First-principles data

Compound	Case	Functional	Remark	Log10 of the zero-point-corrected forward rate per second (at 125 °C)	Log10 of the zero-point-corrected forward rate per second (at 400 °C)
threefold-coordinated Si atom (O_3≡Si•) near the interface of SiO₂ on Si(001) (model 3)	3.6 Å into the amorphous SiO2 from interface 2, total charge 0, reaction: Si• + HF → Si-F + H	RPBE + transition-state theory with a kT/h prefactor	one path at one site in one model; the released atom ends up bonded, not free; not checked against measurements	3.6	7.6